First-principles data

BiSn5Se6 in Amm2 was studied in rev-vdW-DF2, where its net magnetization equals 0.00 μ_B/atom.
Within r²SCAN, a (14-50) slab of Ti6Ru6OsAl in R-3 is found to have a work function of 4.62 eV.
PrNiSn3 in Cmmm was studied in r²SCAN, where its atomic volume equals 24.0 Å³/atom.
Within r2SCAN+rVV10, MgAs2 in I4122 is found to have a shear modulus of 20 GPa and a Young modulus of 52 GPa.
Cu4SiP8 in I41/a was studied in HSE06, where its ΔHf equals -0.20 eV/atom.
Within an optimally tuned hybrid (PBE-based), Sr5(AsO4)3F apatite is found to have a tuned SR EXX fraction of 30.9 % and a spread of the Wannier function used for tuning of 1.91 Å².
Co2TlAs2 in I4/mmm was studied in PBEsol, where its shear modulus equals 24 GPa and its Young modulus equals 65 GPa.
InSnI4 in P1 was studied in r²SCAN, where its shear modulus equals 3 GPa and its Young modulus equals 7 GPa.
Within r²SCAN, Ca6TaO8 in Fm-3m is found to have a K0 of 110 GPa.
NiCu3Al4 in R-3m was studied in r²SCAN, where its mass per unit volume equals 5.91 g/cm3, its decomposition energy (negative if stable) equals 40 meV/atom, its E_coh equals 4.17 eV/atom and its N(EF) equals 0.17 per eV per atom.
Within r2SCAN+rVV10, Ag2HgGeTe4 in P-42m is found to have a net magnetization of 0.00 μ_B/atom.
Within r²SCAN, MgAl4B2O10 in P21/c is found to have a K0 of 228 GPa.
ordered HfTaCuGeSi2Se0.5S0.5 in P4mm was studied in r²SCAN, where its shear modulus equals 89 GPa and its Young modulus equals 221 GPa.
A (0001) slab of Hf2Au4N in P-3m1 was studied in r²SCAN, where its surface energy σ equals 0.67 J m⁻².
Within r²SCAN, Lu6Os6Ga16Si in R3m is found to have an atomic volume of 17.3 Å³/atom.
MgPt4Ga in I4/mmm was studied in r²SCAN, where its mass per unit volume equals 16.06 g/cm3, its decomposition energy (negative if stable) equals 55 meV/atom, its E_coh equals 5.18 eV/atom and its N(EF) equals 0.68 per eV per atom.
Within r2SCAN+U, Mn5Ti(PO4)6 in P1 is found to have a ΔHf of -2.42 eV/atom.
Pd5Cu2In in P4/mmm was studied in r²SCAN, where its net magnetization equals 0.00 μ_B/atom.
Within r2SCAN+rVV10, ordered Ga0.5Al0.5Sb in Pmn21 is found to have a shear modulus of 34 GPa and a Young modulus of 84 GPa.
Within r²SCAN, NaAc3GeS3 in Pm-3m is found to have a ΔHf of -1.89 eV/atom.
Within r2SCANh, CuCd2InS4 in I-42m is found to have a ΔHf of -0.75 eV/atom.
Within r²SCAN, K2OsF6 in P-3m1 is found to have an atomic volume of 14.7 Å³/atom.
RbBiS2 in R-3m was studied in r2SCAN+rVV10, where its mass per unit volume equals 5.25 g/cm3, its decomposition energy (negative if stable) equals -54 meV/atom and its E_coh equals 3.32 eV/atom.
Within HSE06, PtSc6Cl10 in P-1 is found to have a calculated E_gap of 1.20 eV.